We ran r²SCAN on r²SCAN+rVV10 geometries on the reaction Se-Se + HBr → Se-Br + H-Se of one molecule with one Se-Se bond in amorphous GeSe2 (at one 2.35 Å bond picked as typical, with the attacked Se bonded to 1 Se and 1 Ge, and the leaving Se to 1 Se and 1 Ge at an angle of 91° to the bond) (remark: barely checked against measurements; a learned potential made the glass; probably about 0.2 eV too low, to judge by coupled cluster on molecules; includes a lasting rearrangement of the glass) and found that its TS energy (relative to the isolated molecule and bare glass) is 1.30 eV.
When the reaction S-S + HCl → S-Cl + H-S of one molecule with one S-S bond in glassy GeS2 (at one 2.06 Å bond picked for a low product, with the attacked S bonded to 1 S and 1 Ge, and the leaving S to 1 S and 1 Ge at an angle of 114° to the bond) is calculated with r²SCAN+rVV10 (remark: barely checked against measurements; a learned potential made the glass; probably about 0.2 eV too low, to judge by coupled cluster on molecules), the TS energy (relative to the isolated molecule and bare glass) is 1.61 eV and the ΔE‡ relative to the molecule's lowest minimum beside the bond is 2.06 eV.